Computed values

BaLa2TeO8 (P-1) / HSE / calculated E_gap: 4.26 eV
Sr2GeSbAs (P21/m) / HSE / calculated band gap with SOC: 0.00 eV
C6H4CdN4S2 (P21/m) / r2SCAN+rVV10 / calculated min. direct gap: 2.84 eV
C12H14O4Zn (Cc) / r2SCAN+rVV10 / volume: 8.4 Å3/atom
Rb2Pu2ZrS6 (C2/m) / r2SCAN+rVV10 shifted to the HSE06 gap / refractive index extrapolated to infinite wavelength: 2.26 / ε_inf: 5.13 / optical constant n at 589 nm: 2.48 / long-wavelength birefringence: 0.323 / Δn at 589 nm: 0.538 / E_onset (direct absorption, α = 1/μm): 2.31 eV
GaRhNiNb (I-4m2) / r²SCAN / colour parameter L*: 78 / CIELAB red-green coordinate a*: 1 / colour coordinate b*: 1 / CIELAB chroma: 2
RhTiP (P-62m) / r²SCAN / principal EFG component V_zz at the Ti site: -1.90 ×10²¹ V/m² / asymmetry parameter of the electric field gradient at Ti: 0.76 / magnitude of C_Q(Ti): 11.3 MHz / highest nuclear quadrupole resonance frequency of titanium: 2.28 MHz / principal EFG component V_zz at the Rh site: -4.89 ×10²¹ V/m² / asymmetry parameter of the electric field gradient at Rh: 0.39
Sc3Y5 (Cmmm) / r²SCAN / enthalpy of formation: 0.09 eV/atom
Ti2VTe4 (Cm) / r2SCAN+SOC / magnetocrystalline anisotropy energy per unit volume: 0.14 MJ/m³ / magnetocrystalline anisotropy energy: 0.080 meV per magnetic atom
Ba3Pt8Ga (R3m) / r²SCAN / 400–700 nm absorption cross section per volume of a sphere in water in the small-particle limit: 14 μm²/μm³ / 700–1350 nm absorption cross section per volume of a sphere in water in the small-particle limit: 4.7 μm²/μm³
Sr2Ir2Al (Immm) / r²SCAN / colour parameter L*: 73 / CIELAB red-green coordinate a*: 2 / colour coordinate b*: 6 / CIELAB chroma: 6
InMnLuSe3 (Cmcm) / r2SCAN+rVV10 / magnetization M: 0.00 μB per atom